Simulation summary

## AlH3(NEtMe2) adsorbed on α-cristobalite SiO2(101) with 4.9 single silanols per nm², coverage 0.61 per nm², intact
r2SCAN+rVV10 results
remark: this method missed its lab check
adsorption energy E<sub>ads</sub> (negative = exothermic): -0.84 eV

## NH3 adsorbed on GaAs(100)-(2×2), ending in As-S pairs, coverage 0.78 per nm², intact
HSE06-D3//r2SCAN+rVV10 results
remark: not checked against measurements
adsorption energy E<sub>ads</sub> (negative = exothermic): -0.52 eV

## AlH2(MeCp) adsorbed on Al/Sc-terminated Al3Sc(111)
RPBE//rev-vdW-DF2 results
remark: the same calculation in rev-vdW-DF2 missed its lab check; some starts fell apart, so it may be short-lived
E<sub>ads</sub> (negative if bound): -0.96 eV
formation energy E<sub>f</sub> with respect to solid aluminum and gaseous CH<sub>4</sub> and H<sub>2</sub>: 6.89 eV

## HBr on the clean Ti-terminated TiN(111) surface, coverage 1.08 per nm², intact
vdW-DF2 results
remark: the same calculation in r2SCAN+rVV10 missed its lab check; at best metastable, as a reacted form is lower in r2SCAN+rVV10
adsorption energy E<sub>ads</sub> (negative = exothermic): -0.32 eV